Zn₄RbSbO₇ (P6₃mc, #186) was studied in r2SCAN shifted to the HSE06 gap, where its direct-transition absorption onset at α = 1 × 10⁴ cm⁻¹ equals 2.88 eV, its computed absorption onset relative to the band gap equals 0.03 eV, its direct-transition absorption onset at α = 10 × 10⁴ cm⁻¹ equals 3.87 eV, its α at 589 nm (direct transitions only) equals 0.00 per μm and its ideal PCE at 0.5 μm absorber thickness (direct transitions only) equals 5.9 %.
GdSeCl (Pmmn, #59) was studied in r2SCAN+rVV10 shifted to the HSE06 gap, where its direct-transition absorption onset at α = 1 × 10⁴ cm⁻¹ equals 3.38 eV, its computed absorption onset relative to the band gap equals 0.07 eV, its direct-transition absorption onset at α = 10 × 10⁴ cm⁻¹ equals 3.65 eV, its α at 589 nm (direct transitions only) equals 0.00 per μm and its ideal PCE at 0.5 μm absorber thickness (direct transitions only) equals 1.8 %.
Within r2SCAN+U shifted to the HSE06 gap, KNiCl3 (P63/mmc) is found to have a direct-transition absorption onset at α = 1 × 10⁴ cm⁻¹ of 4.51 eV, a computed absorption onset relative to the band gap of 0.13 eV, a direct-transition absorption onset at α = 10 × 10⁴ cm⁻¹ of 4.66 eV, an α at 589 nm (direct transitions only) of 0.00 per μm and an ideal PCE at 0.5 μm absorber thickness (direct transitions only) of 0.0 %.
Within r2SCAN shifted to the HSE06 gap, CaSn(PO4)2 (P-3) is found to have a direct-transition absorption onset at α = 1 × 10⁴ cm⁻¹ of 6.09 eV, a computed absorption onset relative to the band gap of 0.33 eV, a direct-transition absorption onset at α = 10 × 10⁴ cm⁻¹ of 6.78 eV, an α at 589 nm (direct transitions only) of 0.00 per μm and an ideal PCE at 0.5 μm absorber thickness (direct transitions only) of 0.0 %.